crystal; symmetry; case; functional; remark; calculated VBM–CBM gap [eV]; experiment
FeRh5Ga4; #123; (101)-oriented surface, 11.7 Å film; hybrid DFT (HSE06); -; 0.0; -
SrCaNCl; R3m; (11-20) surface, 11.2 Å film; DFT-PBEsol; -; 1.2; -
ordered Rb2Se0.5Te0.5; #166; (11-20)-oriented surface, 11.6 Å film; hybrid DFT (HSE06); -; 2.3; -
SrAu6Ge; #166; (11-20)-oriented surface, 10.3 Å film; HISS; -; 0.0; -
Ti5Mn4Fe; #123; -; DFT-PBEsol; -; 0.0; -
potassium manganese fluoride (KMnF3); #11; -; LDA+U; not the ground state; 2.5; -
Ga4AlN2P3; -; (11-20)-oriented slab, about 7 Å thick (on the ordered crystal's own axes), with As for the outermost P; hybrid DFT (HSE06); -; 2.0; -
CsNaLi4Bi2; #156; -; DFT (LDA); -; 0.0; -
Co5NiAl6; #71; -; HISS; -; 0.0; -
NbIr; #11; (001)-oriented surface, 19.5 Å film; hybrid DFT (HSE06); -; 0.0; bulk NbIr (phase not stated): band gap 0 eV (a metal, no gap)
Al3GaS4I4; #8; -; HSE06+D3(BJ); -; 2.1; -
La3Co3Sb; #176; (0001)-oriented surface, 4.2 Å film; hybrid DFT (HSE06); doubtful; 0.2; -
Zr2MoSi6; #21; -; hybrid DFT (HSE06); -; 0.0; -
FePt2Au3; Cm; -; DFT-PBEsol; -; 0.0; -
BaAu2VSe4; #23; -; BEEF-vdW; -; 0.0; -
ZnGeWO6; #163; -; hybrid DFT (HSE06); -; 3.8; -
Be2HgZn3S6; C2; -; DFT (r2SCAN); -; 2.5; -
HfTa2Te6; #12; atomically thin sheet, 1 layer; DFT (LDA); -; 0.0; -
GaSn2Sb; I-42d; (110) surface, 6.7 Å film; DFT (r2SCAN); -; 0.0; -
Pt2Pd8Sn; #12; (001)-oriented surface, 11.9 Å film; hybrid DFT (HSE06); -; 0.0; -
Mg4Zn2CoNiF16; #2; -; DFT (LDA); doubtful: the gap is so narrow that the bands may be crossed or inverted; 0.0; -
LaPdGaAl2; -; (100)-oriented slab, about 9 Å thick ({100} on the underlying tetragonal axes); hybrid DFT (HSE06); -; 0.0; -
yttrium monosulfide (YS); -; (001)-oriented slab, about 11 Å thick, with Gd for the outermost Y; DFT-PBEsol; -; 0.0; -
CuAgP2Se2; #26; -; r²SCAN+D3(BJ); -; 0.0; -